Calculated properties

[MACE-MPA-0+D3(BJ) (machine-learned potential)] AgGaP2SeS5 [P1]: bulk elastic modulus = 33 GPa